Relaxed structures from a DFT study of the C vacancy at the Frank partial of interstitial type in C (Fd-3m)

They can include metastable forms and reference structures, such as a clean host or a free molecule. Learned potentials proposed many of the starting structures, and made any amorphous part.

The defect in the dipole's cell (C623), relaxed in r2SCAN:
623
Lattice="13.1884 -13.3421 0.0001 13.2961 13.3421 0.0001 0 0 10.0687" pbc="T T T"
C 16.673 -8.151 0.004
C 16.704 -6.623 0.026
C 12.282 -6.462 0.009
C 18.186 -6.252 0.045
C 9.327 -6.073 0.004
C 13.762 -5.958 0.021
C 9.313 -4.506 0.028
C 13.776 -4.416 0.045
C 10.794 -3.915 0.044
C 18.298 1.969 0.043
C 15.317 3.928 0.039
C 12.337 4.424 0.046
C 16.794 4.52 0.021
C 12.347 5.964 0.021
C 16.778 6.085 0
C 7.923 6.251 0.047
C 13.823 6.469 0.006
C 9.407 6.622 0.027
C 9.435 8.147 0.002
C 18.216 -4.687 0.057
C 19.69 -4.328 0.057
C 15.275 -3.944 0.057
C 19.748 -2.748 0.067
C 15.299 -2.378 0.084
C 10.786 -2.345 0.075
C 7.782 -1.942 0.083
C 16.803 -1.905 0.103
C 12.297 -1.815 0.08
C 12.308 -0.249 0.106
C 13.815 0.26 0.101
C 13.822 1.826 0.078
C 9.319 1.922 0.124
C 10.822 2.389 0.092
C 15.328 2.359 0.067
C 6.368 2.743 0.091
C 10.842 3.953 0.063
C 6.422 4.323 0.069
C 7.897 4.689 0.066
C 16.775 -0.284 0.15
C 18.222 0.216 0.213
C 9.329 0.306 0.188
C 7.852 -0.164 0.294
C 5.328 -0.901 1.01
C 20.476 0.772 0.984
C 3.872 -0.721 1.077
C 3.861 0.714 1.099
C 2.525 1.26 1.15
C 12.977 -12.579 1.169
C 15.844 -10.583 1.209
C 11.57 -10.535 1.202
C 12.997 -10.01 1.212
C 8.614 -8.714 1.226
C 13.009 -8.494 1.238
C 10.081 -8.077 1.237
C 14.473 -8.01 1.25
C 7.133 -6.305 1.244
C 7.115 -4.748 1.246
C 4.119 -3.134 1.193
C 21.96 -3.138 1.225
C 23.441 -2.759 1.213
C 5.548 -2.388 1.185
C 23.531 -1.254 1.169
C 22.144 -0.732 1.153
C 22.045 0.68 1.168
C 24.883 1.271 1.169
C 20.464 2.336 1.186
C 4.153 3.116 1.226
C 21.953 3.116 1.203
C 18.991 4.759 1.247
C 18.973 6.316 1.243
C 16.015 8.079 1.232
C 13.092 8.499 1.236
C 17.472 8.71 1.22
C 13.095 10.014 1.21
C 14.516 10.537 1.195
C 14.481 12.073 1.159
C 13.096 12.583 1.169
C 17.393 -8.725 1.26
C 18.913 -6.851 1.306
C 10.068 -6.541 1.259
C 14.495 -6.485 1.274
C 11.542 -5.965 1.272
C 15.984 -6.05 1.288
C 20.414 -4.939 1.3
C 16.014 -4.493 1.31
C 11.54 -4.416 1.297
C 17.511 -4.075 1.322
C 8.567 -4.035 1.29
C 13.036 -3.892 1.308
C 17.569 -2.456 1.348
C 8.536 -2.417 1.331
C 13.046 -2.336 1.333
C 10.038 -1.831 1.345
C 14.56 -1.835 1.344
C 16.081 1.848 1.334
C 13.075 2.347 1.333
C 17.575 2.437 1.317
C 13.08 3.902 1.308
C 17.542 4.049 1.284
C 8.619 4.092 1.334
C 14.571 4.427 1.293
C 10.109 4.508 1.316
C 5.696 4.936 1.306
C 14.565 5.973 1.269
C 10.131 6.056 1.291
C 11.615 6.493 1.275
C 16.035 6.548 1.255
C 7.197 6.85 1.306
C 11.632 8.015 1.25
C 8.718 8.712 1.256
C 19.103 -2.068 1.358
C 14.565 -0.264 1.368
C 10.064 -0.234 1.408
C 11.563 0.276 1.375
C 16.069 0.252 1.387
C 11.566 1.848 1.351
C 7.084 2.095 1.421
C 8.583 2.499 1.373
C 19.103 -0.185 1.462
C 7.12 0.435 1.666
C 5.729 -0.066 2.159
C 4.632 1.048 2.346
C 13.66 -12.065 2.427
C 3.353 -2.728 2.438
C 3.245 -1.242 2.367
C 21.575 -1.176 2.442
C 1.854 -0.753 2.403
C 24.233 -0.754 2.422
C 1.845 0.756 2.41
C 24.212 0.754 2.406
C 22.804 1.238 2.389
C 22.726 2.728 2.447
C 12.422 12.071 2.429
C 13.704 -10.526 2.464
C 10.849 -10.04 2.464
C 15.15 -10.045 2.474
C 10.829 -8.533 2.489
C 15.19 -8.544 2.502
C 16.675 -8.15 2.52
C 12.282 -7.988 2.501
C 7.866 -6.742 2.503
C 16.706 -6.62 2.542
C 12.284 -6.46 2.525
C 9.328 -6.072 2.521
C 13.765 -5.955 2.537
C 9.313 -4.505 2.544
C 6.38 -4.318 2.493
C 6.321 -2.76 2.479
C 21.292 -2.575 2.507
C 4.86 2.52 2.478
C 19.772 2.756 2.495
C 19.727 4.326 2.497
C 16.797 4.52 2.54
C 21.181 5.061 2.492
C 12.347 5.964 2.538
C 16.779 6.084 2.517
C 13.824 6.469 2.523
C 9.407 6.622 2.546
C 18.24 6.754 2.501
C 13.82 7.994 2.499
C 9.436 8.147 2.524
C 18.216 8.291 2.486
C 10.916 8.547 2.505
C 15.269 8.539 2.485
C 10.951 10.048 2.478
C 15.239 10.043 2.458
C 12.391 10.532 2.464
C 18.189 -6.248 2.562
C 18.221 -4.679 2.574
C 13.781 -4.412 2.56
C 19.694 -4.318 2.574
C 10.795 -3.915 2.561
C 15.283 -3.938 2.572
C 19.767 -2.721 2.586
C 15.314 -2.368 2.595
C 10.787 -2.345 2.592
C 7.782 -1.942 2.6
C 16.838 -1.89 2.614
C 12.298 -1.814 2.596
C 12.311 -0.249 2.622
C 13.82 0.26 2.617
C 13.826 1.826 2.595
C 9.319 1.922 2.641
C 18.35 1.971 2.6
C 10.822 2.389 2.61
C 15.333 2.358 2.585
C 6.367 2.743 2.608
C 15.319 3.927 2.557
C 10.842 3.953 2.58
C 6.422 4.323 2.587
C 12.338 4.424 2.563
C 7.897 4.689 2.584
C 7.924 6.252 2.565
C 16.862 -0.276 2.655
C 9.329 0.306 2.705
C 18.417 0.275 2.726
C 7.852 -0.164 2.811
C 5.327 -0.901 3.527
C 3.872 -0.721 3.594
C 3.861 0.714 3.616
C 22.263 0.73 3.642
C 12.986 -12.577 3.682
C 15.844 -10.583 3.726
C 11.577 -10.531 3.716
C 13.001 -10.008 3.728
C 8.638 -8.69 3.745
C 4.119 -3.134 3.71
C 23.456 -2.762 3.74
C 5.548 -2.388 3.701
C 23.586 -1.261 3.696
C 22.247 -0.714 3.657
C 20.89 1.015 3.724
C 2.526 1.26 3.666
C 24.898 1.275 3.68
C 20.577 2.433 3.744
C 4.153 3.116 3.743
C 21.988 3.161 3.725
C 16.015 8.079 3.749
C 17.472 8.71 3.737
C 13.098 10.014 3.728
C 14.518 10.537 3.712
C 14.485 12.073 3.675
C 13.102 12.583 3.684
C 17.393 -8.724 3.777
C 13.011 -8.492 3.754
C 10.09 -8.064 3.755
C 14.474 -8.009 3.766
C 18.913 -6.849 3.823
C 10.074 -6.534 3.776
C 14.496 -6.485 3.79
C 7.134 -6.303 3.761
C 15.983 -6.051 3.804
C 11.545 -5.961 3.789
C 20.415 -4.934 3.82
C 7.116 -4.747 3.763
C 16.011 -4.496 3.826
C 11.542 -4.414 3.813
C 17.503 -4.079 3.839
C 8.568 -4.034 3.807
C 13.039 -3.89 3.824
C 21.968 -3.142 3.765
C 8.536 -2.417 3.847
C 13.049 -2.335 3.847
C 16.089 1.847 3.85
C 13.076 2.347 3.849
C 17.579 2.44 3.84
C 13.08 3.902 3.825
C 17.543 4.052 3.803
C 14.572 4.426 3.81
C 10.109 4.508 3.834
C 18.991 4.763 3.765
C 5.696 4.937 3.823
C 14.565 5.973 3.786
C 10.132 6.056 3.81
C 18.973 6.319 3.76
C 11.616 6.492 3.793
C 16.035 6.549 3.772
C 7.197 6.852 3.823
C 11.633 8.014 3.768
C 13.093 8.499 3.753
C 8.722 8.711 3.79
C 17.553 -2.477 3.867
C 19.053 -2.07 3.901
C 10.039 -1.831 3.861
C 14.566 -1.834 3.856
C 14.578 -0.264 3.873
C 10.065 -0.234 3.924
C 11.565 0.276 3.89
C 16.098 0.253 3.893
C 11.567 1.848 3.868
C 7.084 2.095 3.938
C 8.583 2.499 3.89
C 8.619 4.092 3.852
C 19.05 -0.39 4.119
C 7.119 0.435 4.183
C 5.728 -0.066 4.677
C 20.404 0.085 4.698
C 13.664 -12.064 4.947
C 3.245 -1.241 4.885
C 21.481 -1.041 4.893
C 1.855 -0.752 4.921
C 24.261 -0.751 4.948
C 1.847 0.757 4.928
C 24.261 0.76 4.943
C 4.63 1.049 4.864
C 22.888 1.254 4.921
C 13.706 -10.526 4.982
C 10.865 -10.031 4.984
C 15.15 -10.045 4.991
C 10.837 -8.526 5.008
C 15.19 -8.544 5.02
C 16.674 -8.15 5.037
C 12.286 -7.984 5.019
C 7.868 -6.737 5.021
C 12.286 -6.458 5.042
C 9.33 -6.069 5.039
C 6.38 -4.317 5.01
C 6.321 -2.759 4.997
C 3.354 -2.728 4.956
C 21.253 -2.517 5.004
C 4.86 2.52 4.996
C 22.757 2.741 4.971
C 19.784 2.795 5.013
C 19.724 4.342 5.018
C 21.187 5.07 5.011
C 16.778 6.086 5.034
C 13.824 6.469 5.04
C 18.239 6.756 5.018
C 13.821 7.995 5.017
C 9.437 8.145 5.045
C 18.216 8.292 5.004
C 10.918 8.546 5.025
C 15.269 8.539 5.003
C 10.957 10.046 4.999
C 15.24 10.043 4.976
C 12.398 10.531 4.985
C 12.438 12.069 4.953
C 16.705 -6.621 5.059
C 18.187 -6.249 5.079
C 13.765 -5.955 5.054
C 18.216 -4.682 5.091
C 9.314 -4.504 5.062
C 13.778 -4.414 5.077
C 19.689 -4.317 5.094
C 10.795 -3.914 5.078
C 15.277 -3.943 5.089
C 19.748 -2.73 5.108
C 15.303 -2.377 5.114
C 10.788 -2.344 5.108
C 7.782 -1.942 5.117
C 16.809 -1.907 5.136
C 12.299 -1.814 5.112
C 12.312 -0.249 5.135
C 13.824 0.26 5.129
C 13.826 1.825 5.109
C 18.333 1.965 5.107
C 10.822 2.389 5.126
C 15.332 2.356 5.1
C 6.367 2.743 5.125
C 15.319 3.927 5.073
C 10.842 3.953 5.097
C 6.421 4.323 5.104
C 12.338 4.424 5.08
C 16.796 4.521 5.057
C 7.897 4.689 5.101
C 12.347 5.964 5.055
C 7.923 6.253 5.083
C 9.407 6.622 5.066
C 16.807 -0.289 5.191
C 9.329 0.306 5.222
C 9.319 1.922 5.157
C 7.851 -0.164 5.327
C 18.281 0.19 5.279
C 5.327 -0.9 6.045
C 3.872 -0.721 6.113
C 3.86 0.714 6.135
C 22.237 0.732 6.135
C 20.783 0.916 6.069
C 12.996 -12.577 6.21
C 15.843 -10.583 6.244
C 11.584 -10.528 6.239
C 13.004 -10.006 6.248
C 4.119 -3.134 6.228
C 5.548 -2.388 6.219
C 23.577 -1.255 6.2
C 22.245 -0.706 6.154
C 2.524 1.26 6.186
C 24.915 1.277 6.21
C 20.557 2.406 6.229
C 21.985 3.147 6.239
C 13.099 10.014 6.247
C 14.519 10.537 6.231
C 14.488 12.073 6.196
C 13.108 12.584 6.208
C 8.634 -8.696 6.261
C 17.392 -8.725 6.294
C 13.012 -8.491 6.273
C 10.09 -8.066 6.273
C 14.474 -8.01 6.284
C 18.912 -6.85 6.34
C 10.073 -6.535 6.293
C 14.494 -6.487 6.308
C 7.134 -6.301 6.279
C 15.979 -6.054 6.322
C 11.545 -5.962 6.306
C 20.412 -4.933 6.336
C 7.116 -4.746 6.281
C 16.005 -4.502 6.344
C 11.541 -4.415 6.33
C 8.568 -4.034 6.324
C 13.036 -3.892 6.341
C 21.954 -3.114 6.265
C 23.449 -2.755 6.25
C 4.152 3.116 6.261
C 13.079 3.902 6.341
C 17.54 4.053 6.318
C 14.57 4.427 6.326
C 18.989 4.77 6.282
C 5.696 4.937 6.34
C 14.564 5.974 6.303
C 10.132 6.056 6.327
C 18.971 6.322 6.278
C 11.616 6.492 6.31
C 16.034 6.55 6.289
C 7.196 6.853 6.34
C 11.634 8.014 6.286
C 16.015 8.08 6.267
C 13.093 8.499 6.272
C 8.716 8.725 6.296
C 17.471 8.711 6.255
C 17.494 -4.086 6.358
C 17.533 -2.491 6.388
C 8.537 -2.417 6.365
C 13.045 -2.337 6.365
C 19.029 -2.087 6.431
C 10.039 -1.83 6.378
C 14.555 -1.838 6.375
C 14.562 -0.265 6.396
C 10.065 -0.234 6.441
C 16.059 0.246 6.418
C 11.564 0.276 6.407
C 11.566 1.847 6.384
C 16.077 1.844 6.367
C 13.074 2.347 6.365
C 17.573 2.435 6.353
C 8.583 2.499 6.407
C 8.619 4.091 6.369
C 10.109 4.507 6.351
C 7.084 2.095 6.455
C 18.991 -0.424 6.665
C 7.119 0.435 6.7
C 5.729 -0.066 7.194
C 20.373 0.076 7.193
C 3.245 -1.241 7.404
C 21.467 -1.044 7.392
C 1.854 -0.752 7.442
C 4.631 1.049 7.381
C 22.851 1.25 7.426
C 13.66 -12.065 7.472
C 13.704 -10.527 7.503
C 10.858 -10.034 7.503
C 15.149 -10.046 7.51
C 10.833 -8.53 7.526
C 15.189 -8.546 7.538
C 12.283 -7.987 7.537
C 7.867 -6.74 7.538
C 6.38 -4.317 7.527
C 6.321 -2.759 7.514
C 3.354 -2.728 7.474
C 21.245 -2.518 7.513
C 24.246 -0.75 7.46
C 1.845 0.757 7.452
C 24.237 0.76 7.455
C 4.86 2.52 7.513
C 22.744 2.737 7.488
C 19.778 2.777 7.514
C 19.724 4.335 7.527
C 21.184 5.065 7.526
C 18.238 6.757 7.535
C 13.821 7.995 7.535
C 18.215 8.292 7.521
C 10.915 8.549 7.539
C 15.269 8.539 7.521
C 10.952 10.049 7.512
C 15.239 10.043 7.494
C 12.393 10.532 7.5
C 12.429 12.071 7.47
C 16.673 -8.151 7.555
C 16.703 -6.623 7.577
C 12.284 -6.46 7.56
C 18.185 -6.251 7.597
C 9.329 -6.071 7.556
C 13.762 -5.958 7.572
C 18.212 -4.687 7.609
C 9.314 -4.505 7.579
C 13.775 -4.417 7.595
C 19.686 -4.322 7.612
C 10.794 -3.915 7.595
C 15.271 -3.948 7.608
C 19.738 -2.739 7.626
C 15.294 -2.382 7.633
C 10.787 -2.345 7.626
C 7.782 -1.942 7.635
C 12.296 -1.815 7.63
C 13.811 0.259 7.649
C 13.82 1.826 7.626
C 18.321 1.964 7.618
C 10.822 2.389 7.643
C 15.323 2.358 7.616
C 6.367 2.743 7.642
C 15.315 3.929 7.589
C 10.842 3.953 7.614
C 6.422 4.323 7.621
C 12.337 4.424 7.597
C 16.792 4.523 7.571
C 7.897 4.689 7.617
C 12.347 5.964 7.573
C 16.776 6.087 7.551
C 7.923 6.253 7.599
C 13.823 6.469 7.558
C 9.406 6.624 7.58
C 9.434 8.152 7.556
C 16.793 -1.917 7.656
C 16.78 -0.296 7.712
C 12.307 -0.249 7.654
C 9.329 0.306 7.739
C 9.319 1.922 7.675
C 7.852 -0.164 7.845
C 18.25 0.166 7.806
C 20.756 0.905 8.544
C 5.328 -0.901 8.563
C 3.873 -0.721 8.63
C 22.205 0.724 8.647
C 12.973 -12.578 8.732
C 4.119 -3.134 8.745
C 5.548 -2.388 8.736
C 23.561 -1.256 8.714
C 22.226 -0.712 8.669
C 3.861 0.714 8.652
C 2.526 1.26 8.704
C 24.877 1.273 8.734
C 20.542 2.395 8.735
C 14.516 10.538 8.748
C 14.48 12.074 8.715
C 13.094 12.584 8.727
C 15.843 -10.583 8.762
C 11.569 -10.534 8.759
C 12.997 -10.01 8.767
C 8.627 -8.703 8.779
C 17.392 -8.725 8.811
C 13.008 -8.495 8.791
C 10.085 -8.071 8.79
C 14.471 -8.012 8.802
C 10.07 -6.538 8.811
C 14.492 -6.489 8.826
C 7.133 -6.304 8.796
C 15.978 -6.056 8.84
C 11.543 -5.964 8.824
C 7.116 -4.748 8.798
C 11.54 -4.416 8.848
C 8.567 -4.035 8.842
C 21.953 -3.119 8.776
C 23.444 -2.756 8.764
C 4.153 3.116 8.778
C 21.97 3.139 8.756
C 17.535 4.054 8.83
C 14.57 4.427 8.844
C 18.987 4.764 8.795
C 14.564 5.973 8.821
C 10.131 6.057 8.842
C 18.971 6.319 8.794
C 11.615 6.493 8.827
C 16.034 6.549 8.806
C 11.632 8.015 8.802
C 16.015 8.079 8.784
C 13.092 8.5 8.788
C 8.715 8.722 8.809
C 17.471 8.71 8.773
C 13.096 10.015 8.763
C 18.912 -6.851 8.857
C 20.413 -4.938 8.852
C 16.003 -4.505 8.862
C 17.49 -4.09 8.876
C 13.034 -3.893 8.86
C 17.527 -2.498 8.905
C 8.536 -2.417 8.882
C 13.043 -2.338 8.884
C 19.016 -2.097 8.944
C 10.038 -1.831 8.896
C 14.552 -1.838 8.895
C 14.553 -0.265 8.914
C 16.042 0.247 8.934
C 11.563 0.276 8.926
C 11.566 1.848 8.902
C 16.067 1.847 8.879
C 13.074 2.347 8.884
C 17.557 2.443 8.859
C 8.583 2.499 8.924
C 13.079 3.902 8.859
C 8.619 4.091 8.886
C 10.109 4.508 8.867
C 5.696 4.936 8.858
C 7.197 6.85 8.857
C 10.064 -0.234 8.959
C 7.084 2.095 8.972
C 18.957 -0.429 9.152
C 7.12 0.435 9.217
C 5.73 -0.066 9.711
C 20.328 0.053 9.654
C 3.244 -1.242 9.92
C 21.438 -1.061 9.904
C 4.632 1.048 9.898
C 13.657 -12.066 9.985
C 13.703 -10.527 10.018
C 10.843 -10.046 10.021
C 15.149 -10.046 10.027
C 10.824 -8.537 10.044
C 6.38 -4.318 10.044
C 6.321 -2.76 10.031
C 3.353 -2.728 9.991
C 21.245 -2.533 10.021
C 1.853 -0.753 9.957
C 24.218 -0.752 9.983
C 1.844 0.756 9.965
C 24.184 0.751 9.991
C 22.758 1.226 9.973
C 4.86 2.52 10.03
C 22.714 2.719 10.012
C 19.753 2.767 10.023
C 19.72 4.329 10.042
C 21.178 5.059 10.042
C 18.216 8.29 10.039
C 15.269 8.539 10.037
C 10.949 10.049 10.029
C 15.238 10.043 10.011
C 12.388 10.533 10.017
C 12.413 12.072 9.99
C 15.189 -8.546 10.055
C 12.279 -7.99 10.054
C 7.865 -6.743 10.055
C 18.239 6.753 10.053
C 13.82 7.995 10.051
C 10.914 8.548 10.056
